{"formula": "La12InSn3", "sg": "P4/mmm", "xc": "r²SCAN", "atomic volume [Å^3/atom]": 32.4}
{"formula": "Fe4Pt5Cu", "sg": "P4/mmm", "xc": "r²SCAN", "atomic volume [Å^3/atom]": 13.8}
{"formula": "rhombohedral cesium nickel plutonium oxide (Cs₂NiPu₃O₁₂)", "sg": "No. 166", "xc": "r²SCAN", "atomic volume [Å^3/atom]": 16.9}
{"formula": "Pd12Zn3In", "sg": "P4/mmm", "xc": "r²SCAN", "atomic volume [Å^3/atom]": 14.9}
{"formula": "TaZnAl4", "sg": "Pmmm", "xc": "r²SCAN", "atomic volume [Å^3/atom]": 15.8}
{"formula": "orthorhombic La₅Al₂ intermetallic", "sg": "No. 72", "xc": "r²SCAN", "atomic volume [Å^3/atom]": 31.5}
{"formula": "trigonal AsBrClSc₂", "sg": "No. 156", "xc": "r2SCAN+rVV10", "atomic volume [Å^3/atom]": 23.1}
{"formula": "monoclinic C₁₄H₁₂Cl₂N₂O₂Os", "sg": "No. 15", "xc": "r2SCAN+rVV10", "atomic volume [Å^3/atom]": 11.1}
{"formula": "orthorhombic K₄Nb₂OS₁₀", "sg": "No. 29", "xc": "r2SCAN+rVV10", "atomic volume [Å^3/atom]": 24.5}
{"formula": "orthorhombic CaCu₂Al₄ intermetallic", "sg": "No. 62", "xc": "r²SCAN", "atomic volume [Å^3/atom]": 17.4}
{"formula": "monoclinic Co₂Ni₈Ir intermetallic", "sg": "No. 12", "xc": "r²SCAN", "atomic volume [Å^3/atom]": 11.0}
{"formula": "tetragonal TiNi₆Cu intermetallic", "sg": "No. 123", "xc": "r²SCAN", "atomic volume [Å^3/atom]": 11.1}
{"formula": "monoclinic Ca₅Bi₂ intermetallic", "sg": "No. 15", "xc": "r2SCAN+rVV10", "atomic volume [Å^3/atom]": 35.0}
{"formula": "La4YSe5", "sg": "I4/mmm", "xc": "r2SCAN+rVV10", "atomic volume [Å^3/atom]": 27.2}
{"formula": "tetragonal La₂Pt₂Sn intermetallic", "sg": "No. 127", "xc": "r²SCAN", "atomic volume [Å^3/atom]": 24.8}
{"formula": "rhombohedral I₂Pb₂Po", "sg": "No. 166", "xc": "r2SCAN+rVV10", "atomic volume [Å^3/atom]": 40.1}